| Compound | System | Method | Remark | e33 piezoelectric coefficient [C/m2] | e31 piezoelectric coefficient [C/m2] | e15 piezoelectric coefficient [C/m2] | Effective piezoelectric stress coefficient e31,f of a clamped film [C/m2] |
|---|---|---|---|---|---|---|---|
| B-substituted wurtzite AlN (20.8% cation-site substitution) | fully relaxed, single Al38B10N48 SQS, single domain | LDA | not checked against measurements | 1.34 | -0.53 | -0.24 | -0.94 |